- MnNiAs (P-62m, no. 189): r2SCAN net magnetic moment μ 0.00 μB per atom
- Mn2UO6 (P312, no. 149): r2SCAN+U average volume per atom 12.0 Å3/atom